First-principles data

gallium(III) nitride, Fe(Ga)–Va(N) complex, charge 0, spin 2, about Cs symmetry, nucleus: Ga with 4 N at 1.91 to 1.96 Å, 3.21 Å from the atom with the most spin, mean of 2 alike
functional: PBEsol on HSE06 geometries
⁶⁹Ga quadrupolar coupling constant CQ: -7.97 MHz
Voronoi atomic spin population ρ: 0.009 electrons